Calculated properties

A pair made of hydrogen at an interstitial site and silicon-site vanadium in 4H-silicon carbide (space group P6_3mc) (4H polytype, charge +1, spin 1/2, on the quasi-cubic site of Si, about C1 symmetry, nucleus: C with 4 Si at 1.85 to 1.89 Å, 3.95 Å from the atom with the most spin) was studied in r2SCAN on HSE06 geometries (remark: in a test radical the isotropic part was over 25% off the all-electron value), where its ¹³C Fermi contact term a equals 11.0 MHz and its dipolar part of the ¹³C hyperfine interaction, (A∥ − A_iso)/2 equals 1.33 MHz.

Within r2SCAN+rVV10 with PBEsol's Born charges and ε∞, perovskite BaZrO3 with 1 N for O and 1 F for O in 8 formula units (lowest arrangement found, stress-free, space group Pmm2, pseudocubic axes a ≤ b ≤ c, single domain at 0 K and fixed strain) (remark: this method missed its lab check; its symmetry isn't settled) is found to have a mean static dielectric constant ε0 of 45.3, an εa(0) of 43.7, a zero-frequency dielectric constant for E ∥ b of 43.8 and a static dielectric constant along c of 48.4.

Within r2SCAN+rVV10, an O atom (bonded to C, and to 2 La of the surface) of intact adsorbed acetic acid on clean hexagonal La2O3(0001) (coverage 0.83 × 10¹⁴ cm⁻²) (remark: at best metastable, as a reacted form is lower) is found to have a d(O–C) of 1.35 angstrom, a min. O-La bond length (to surface) of 2.43 angstrom, a distance from O to the farthest surface La atom bonded to it of 2.92 angstrom and a vertical offset Δz from the highest non-H atom of the pre-adsorption surface of 1.1 angstrom.

Within DFT (r2SCAN), an O atom (bonded to 3 Ga; 3.79 Å from the defect) at an O vacancy holding one H (charge +1; as H on metal; the missing O was bonded to 3 Ga; nearest metals Ga at 1.6 Å, Ga at 2.8 Å, Ga at 2.9 Å, In at 3.1 Å and Ga at 3.5 Å) in In-Ga-O in the amorphous phase (In:Ga at. ratio 1:2) (remark: not checked against measurements; a learned potential made the glass; without the cell's charged background, about 0.2 eV higher per unit of positive charge; with the core hole its sign may differ) is found to have an O 1s BE shift (initial state only) vs. mean O BE of the defect-free film of 0.65 eV and an initial-state contribution to the O 1s binding energy shift, referenced to the same atom with no defect present of 0.47 eV.

Within harmonic transition-state theory on r2SCAN+rVV10//rev-vdW-DF2, SiH3CH3* → CH3* + SiH3* on F-precovered, Si-terminated NbSi2(10-12) (16.3 F/nm²) (simulation cell of 1.53 nm² in the surface plane) (remark: the same calculation in rev-vdW-DF2 missed its lab check on clean surfaces' barriers; the layer has a lower arrangement that the search missed; the surface itself rearranges; the layer rearranges into a higher form than its reference, and a lower one may exist; may include a further rebuilding of the surface; a lower path, on which other bonds change too, may exist) is found to have a log10 of the reactive sticking coefficient at 300 °C, neglecting site blocking by the layer of -45.3.

Within CCSD(T)//ωB97X-D3(BJ), the dissociative (e,2e) reaction of gas-phase TiF4(NH3) leading to neutral TiF3(NH3) and the F⁺ ion (remark: not checked against measurements; a large triples correction) is found to have a 0 K thermochemical threshold energy of 22.84 eV.

Within DFT (r2SCAN), the oxygen-hafnium pair (O(i)–Hf(Si)) in beta-silicon nitride (charge state -2) (remark: such values missed their lab check) is found to have an initial-state Si 2p BE shift vs. pristine bulk (one atom, 6.2 Å from defect center) of -1.54 eV.

Within r2SCAN+rVV10//rev-vdW-DF2, the reaction Pt(cod)* + O* → Pt* + cyclo[CH(O)CH2CH2CHCHCH2CH2CH]* on Pt(111) (cod: 1,5-cyclooctadiene) (remark: the same calculation in rev-vdW-DF2 missed its lab check; the saddle is only one stage's, and another may be higher; DFT didn't follow the whole path) is found to have an activation energy Ea (reference: reactants adsorbed separately) of 2.56 eV.

Arsenic-site aluminum (Al(As)) in α-arsenic selenide (4e site, 3-fold Se coordination, ⟨d⟩ = 2.42 Å) was studied in DD-RSH-CAM (remark: a charge may not be stable; a lower state may be missing), where its transition level ε(0/2-) measured down from the CBM equals 0.21 eV.

Hdmap adsorbed on Al/Cu-terminated θ-CuAl2(101) (Hdmap: 1-dimethylamino-2-propanol) was studied in optB88-vdW//rev-vdW-DF2 (remark: the same calculation in rev-vdW-DF2 missed its lab check), where its chemisorption or physisorption energy (negative if bound) equals -1.52 eV and its formation energy (gas-phase reference states: CH4, H2O, NH3, H2) equals 2.96 eV.

Within DFT (r2SCAN), an extra O atom in amorphous Ru50Ti50 (mean over cells, most stable site half filled in equilibrium with ideal triplet O2 gas) (remark: not checked against measurements; a learned potential made the glass) is found to have a log₁₀(p/bar) of the gas at 25 °C of -140.1, a log₁₀(p/bar) of the gas at 100 °C of -110.1 and a log₁₀(p/bar) of the gas at 400 °C of -56.9.

AlH3(N(CH3)3) adsorbed on Mo(110) precovered with 3.6 N(CH3)2 per nm² (simulation cell of 1.12 nm² in the surface plane) was studied in rev-vdW-DF2 (remark: the layer rearranges into a higher form than its reference, and a lower one may exist; it may split as it lands), where its net charge of the adsorbed species by Bader analysis equals -0.08 e, its work function change upon adsorption, ΔΦ equals -0.95 eV and its highest adsorbate normal-mode frequency (harmonic approximation) equals 3052 1/cm.

The Te vacancy at the Te core of the 30° Shockley partial in CdTe (space group F-43m) (Burgers vector 1/6⟨112⟩, line along ⟨110⟩, glide plane (111), lowest core structure found, one defect per 18.5 Å of line) was studied in dielectric-dependent r2SCAN hybrid on r2SCAN geometries (remark: the same calculation in r2SCAN missed its lab check in Si; includes the potential of a charged line, which depends on the cell), where its binding energy to the dislocation in charge state +2 (positive = attractive) equals 1.71 eV.

the ligand redistribution In(CH3)3(g) + SiCl(CH3)3(g) → In(CH3)2Cl(g) + Si(CH3)4(g) was studied in CCSD(T)//ωB97X-D3(BJ) (remark: not checked against measurements), where its enthalpy change of the reaction at 298 K equals -48.8 kJ mol⁻¹.

A Ga atom (bonded to 5 O at 1.79 to 2.16 Å; 2.7 Å from the defect's centre; 4.7 Å into the amorphous InGaZnO4 from the interface) at an O vacancy with added N (charge +5; 2.8 Å into the amorphous InGaZnO4 from the interface) in a stack of amorphous SiO2 on amorphous InGaZnO4 (model 2) was studied in HSE06 ΔSCF (remark: atoms' shifts narrowly missed their lab check; one small model of the interface; includes a wider rearrangement of the stack; an unsure alignment; atoms move off their sites; the defect has rebonded away from its first site), where its Ga 2p binding energy shift with respect to the same atom without the defect equals 1.14 eV.

Within optB88-vdW//rev-vdW-DF2, *CH3O → *CH3 + *O over Rh(100) (remark: not checked against measurements) is found to have a reaction energy for separately adsorbed reactants and products of -0.10 eV.

polar orthorhombic (Pca21) ZrO2 with Al on 6.25% of the cation sites and H on 3.12% of the anion sites (stress-free, one quasi-random Zr30Al2O62H2 cell, uniform polarization reversal with oxygen crossing the cation planes, through Pbcm) was studied in DFT (PBEsol) (remark: not checked against measurements), where its ferroelectric switching energy barrier equals 133.9 meV per formula unit, its E_reversed − E_initial (dopants fixed in place) equals 33.4 meV per formula unit and its Ps = ΔP/2 along the c axis equals 72.7 μC/cm2.

An O atom (neighbours Ga at 1.90 Å (which has 4 O), Zn at 2.06 Å (4 O), In at 2.10 Å (4 O), In at 2.29 Å (5 O); 2.2 Å from the defect) at an O vacancy (charge +2; the missing O was bonded to 2 In, 1 Ga and 1 Zn; nearest metals In at 2.1 Å, Zn at 2.3 Å, Ga at 2.5 Å, In at 2.7 Å and In at 3.4 Å) in amorphous In-Ga-Zn oxide (In:Ga:Zn = 4:2:3) was studied in DFT (r2SCAN) (remark: not checked against measurements; a learned potential made the glass; without the cell's charged background, about 0.2 eV higher per unit of positive charge; with the core hole its sign may differ), where its O 1s BE shift (initial state only) vs. mean O BE of the defect-free film equals 0.92 eV and its initial-state contribution to the O 1s binding energy shift, referenced to the same atom with no defect present equals 0.73 eV.

an isolated Zn adatom on Ag(111) was studied in RPBE (remark: the same calculation in r2SCAN+rVV10 missed its lab check on metal adatoms), where its adsorption energy referenced to the isolated gas-phase atom (negative if bound) equals -0.347 eV.

Ni in solid solution in hexagonal Pd2Si (palladium silicide) (space group P-62m) (chemical potentials bounded by the elemental phases or spontaneous vacancy formation, competing compounds not considered) was studied in PBEsol on r2SCAN geometries (remark: not checked against measurements; this route is in doubt), where its activation energy for interstitial diffusion at equilibrium under Pd-rich conditions, referenced to the most stable site equals 2.24 eV and its activation energy for interstitial diffusion at equilibrium under Si-rich conditions, referenced to the most stable site equals 3.34 eV.

Selenium-site bismuth (Bi(Se)) in tetragonal MgZnSe2 (space group P-4m2) (alloy with an ordered atomic arrangement) was studied in DD-RSH-CAM, where its distance between Bi and its nearest neighbor Zn in the -1 charge state equals 2.57 angstrom and its Bi dopant offset from the lattice site at q = -1 equals 0.09 angstrom.

Within DFT (r2SCAN), an O atom (bonded to 3 In; 3.43 Å from the defect) at interstitial H (charge -1; as a hydroxyl; nearest metals In at 2.4 Å, In at 2.7 Å, In at 2.7 Å, In at 3.0 Å and Ga at 3.2 Å) in amorphous In-Ga-Zn oxide (In:Ga:Zn = 3:1:1) (remark: such values missed their lab check; a learned potential made the glass; the structure isn't a minimum in HSE06; it may ionize in a larger cell; metals trap two of the electrons, and in HSE06 such forms are almost never as stable as charge +1) is found to have an oxygen-17 quadrupolar coupling C_Q of 3.62 MHz and an electric field gradient asymmetry parameter of 0.70.

The chromium-gold pair (Cr(i)–Au(Si)) in diamond cubic silicon (charge +1, spin 1, about C3v symmetry, nucleus: Au with 4 Si at 2.36 to 2.49 Å and 1 Cr at 2.59 Å, part of the defect, 2.59 Å from the atom with the most spin) was studied in hybrid DFT (HSE06) (remark: transition-metal guests' couplings missed their lab check; may be spin-contaminated; rough, as it's sensitive to the k-mesh; the orbital term is left out, and may be large), where its ¹⁹⁷Au isotropic hyperfine coupling constant equals -9.76 MHz and its ¹⁹⁷Au anisotropic hyperfine coupling b (A∥ = a + 2b) equals 0.06 MHz.

Within HSE06 (relaxed in HSE06) + transition-state theory with r2SCAN prefactors, hydrogen interstitial (H_i) in amorphous Ga-Sn oxide with Ga:Sn = 1:1 (averaged across sites) (remark: a learned potential made the glass; not checked against measurements) is found to have a log10 of the intersite proton jump rate in Hz at 100 °C, lowest-barrier hop between O sites, charge state +1 of 5.2, a log10 of the intersite proton jump rate in Hz at 250 °C, lowest-barrier hop between O sites, charge state +1 of 7.4 and a log10 of the intersite proton jump rate in Hz at 400 °C, lowest-barrier hop between O sites, charge state +1 of 8.6.

the gas-phase dissociative ionization e⁻ + PtMe2(PMe3) → PtMe2 + PMe3⁺ + 2 e⁻ was studied in r2SCAN-D4//ωB97X-D3(BJ) (remark: not checked against measurements), where its 0 K thermochemical threshold energy equals 9.32 eV.

Within r2SCAN+rVV10, an isolated C adatom on Nb(100) is found to have a shortest distance to an Nb atom at the transition state of the lowest-barrier hop of 2.04 angstrom, an elevation above the unadsorbed surface's outermost atom at the activated state of the easiest hop of 0.38 angstrom, a Bader charge at the saddle point for the most favorable hop of -1.55 e and a size of the adatom's Hirshfeld spin moment at the activated state of the easiest hop of 0.01 Bohr magnetons.

Be on Ga's site next to a vacancy of Ga in wurtzite GaN (space group P63mc) (net spin 1 μB at charge +1 and 0 μB at charge 0, in a metastable form at charge 0) was studied in HISS (remark: the same atoms are lower as another defect; such barriers missed their lab check, and real ones can be far lower), where its classical electron capture barrier at charge +1 from the configuration coordinate diagram equals 0.41 eV, its Marcus barrier for electron capture in charge state +1 equals 0.39 eV and its hole capture barrier from Marcus theory (initial charge state 0) equals 0.64 eV.

The etch step (*Ge)(*Si)(*SiH)Ge(OH) + H2O(g) → (*Ge)(*Si)Ge(OH)2 + *SiH2 (H2O breaking the Ge-Si dimer bond) on (2×1) Si0.5Ge0.5(100) with one hydrogen atom chemisorbed on each atom of the surface dimers (bond cleavage at the Ge initially bound to O (1.81 Å), Si (2.40 Å), Si (2.48 Å) and Ge (2.45 Å), the broken bond being 2.48 Å long, 1.22 nm² cell) was studied in RPBE//r2SCAN+rVV10 (remark: r2SCAN+rVV10 missed its lab check on barriers; one random arrangement of the alloy), where its activation energy from the adsorbed state equals 1.39 eV, its relative TS energy (separated reactants = 0) equals 1.36 eV and its reverse barrier equals 1.13 eV.

A Zn atom (bonded to 4 O; 2.95 Å from the defect) at interstitial H (charge -1; as a hydroxyl; nearest metals Zn at 2.4 Å, Zn at 2.4 Å, Zn at 2.4 Å, Zn at 2.7 Å and Ga at 2.9 Å) in amorphous Ga-Zn oxide (Ga:Zn = 1:2) was studied in LAK on r2SCAN geometries (remark: such values missed their lab check; a learned potential made the glass; it may ionize in a larger cell; metals trap two of the electrons, and in HSE06 such forms are almost never as stable as charge +1; includes a lasting rearrangement of the glass; the sign means little, as η is near 1), where its electric quadrupole interaction constant C_Q(⁶⁷Zn) equals -11.7 MHz.

Within PBEsol ΔSCF on r2SCAN+rVV10 geometries, an Al atom (in CH3AlCl; bonded to C and Cl, and to 2 O of the surface) of reacted AlMe2Cl (split into CH3AlCl (on O) and C2H6 (with CH3 from the slab, with no bond to the surface)) on OCH3-terminated α-cristobalite SiO2(101) (4.9 OCH3/nm²) (coverage 0.61 × 10¹⁴ cm⁻²) (remark: its lab check passed, but had no case like this; its calibration, in a metal, may not carry over; other products may be lower) is found to have an Al 2p3/2 core-level binding energy (CLBE, from the surface's pre-adsorption vacuum level, aligned to one measured peak) of 78.59 eV.

A Hf atom (bonded to 5 O at 2.01 to 2.13 Å; 2.3 Å from the defect's centre; 1.0 Å into the amorphous HfO2 from the interface) at an O vacancy (charge 0; 0.4 Å into the amorphous HfO2 from the interface) in a stack of amorphous HfO2/amorphous In3GaZn2O8 heterostructure was studied in r2SCAN ΔSCF on HSE06 geometries (remark: atoms' shifts narrowly missed their lab check; one small model of the interface; the frozen core made Hf's shifts 21% too large in test molecules), where its EB − ⟨EB⟩ for Hf 4f (average taken inside the amorphous HfO2 without the defect) equals 0.08 eV.

Within optB88-vdW//rev-vdW-DF2, H2/NiAl(100) (Al-terminated) (remark: the same calculation in rev-vdW-DF2 missed its lab check) is found to have a chemisorption or physisorption energy (negative if bound) of -0.05 eV.